With PBE, we obtain for Sr$_{2}$TiRuO$_{6}$ in P4/mmm (remark: doubtful) a spin polarisation near the Fermi level of 21.95 % and a largest spin moment on one atom of 0.379 μB.
With PBEsol, we obtain for NaInF$_{4}$ in R$\bar{3}$m a computed smallest direct gap of 4.311 eV.
With PBEsol, we obtain for Zr$_{2}$InN in P6$_{3}$/mmc a formation energy of -1.2 eV/atom.
Calculations on monoclinic VPtSe4 in No. 12 with PBE+D3(BJ) yield a density of states within about 0.2 eV of the Fermi level of 0.405 states/eV per atom, a spin polarisation near the Fermi level of 61.00 % and a largest spin moment on one atom of 1.264 μB.